Simulation summary

ωB97M-V//ωB97X-D3(BJ) run on gas-phase negative ion formation via e⁻ + MoO₂(OH)₂ → MoO(OH)₂ + O⁻ (remark: not checked against measurements; unsure, as CCSD(T) disagrees; a ground state's spin is unsure) finished: thermodynamic threshold energy at 0 K = 4.81 eV
PBEsol + defect scattering theory run on tetragonal pentamolybdenum trisilicide (Mo₅Si₃) [I4/mcm, No. 140], off-center substitutional N at the Mo site, the 4b Mo site (remark: not checked against measurements) finished: direction-averaged residual resistivity per atomic percent in the dilute limit = 47.9 μΩ cm per at.%
RPBE//r2SCAN+rVV10 run on bare W(110), methanesulfonic acid adsorbed, 1.13 nm² cell (remark: not checked against measurements; a lower, reacted state exists) finished: non-dissociative adsorption energy (negative if bound) = -0.18 eV
r2SCAN+rVV10 run on Ru(0001), with a quarter layer of O in hcp hollows (2×2), surface Ru atom (bonded to O and 9 Ru, and to N of the adsorbate; 1.1 Å below the adsorbate-free surface's top heavy atom; one of 2 alike) beside adsorbed atomic N, coverage 0.99 per nm² finished: bond length d(Ru-O) = 2.04 angstrom, minimum Ru–Ru bond length = 2.61 angstrom, largest bond length d(Ru–Ru) = 2.85 angstrom, d(Ru–N_ads) = 1.94 angstrom